First-principles data

Crystal & System & Theory & Remark & O 1s binding energy shift without final-state effects, relative to the O average in the defect-free film [eV] & O 1s binding energy shift without final-state effects, relative to the same atom in the absence of the defect [eV] \\
\hline
low-density amorphous InGaZnO4 (5.24 g/cm³) & O atom (bonded to 1 In and 2 Ga; 2.78 Å from the defect) at interstitial H (charge +1; as a hydroxyl; nearest metals Ga at 2.3 Å, Zn at 2.5 Å, In at 2.6 Å, Ga at 2.8 Å and Zn at 3.4 Å) & r2SCAN meta-GGA & not checked against measurements; a learned potential made the glass; includes a lasting rearrangement of the glass; without the cell's charged background, about 0.2 eV higher per unit of positive charge; with the core hole its sign may differ & 0.46 & 0.38 \\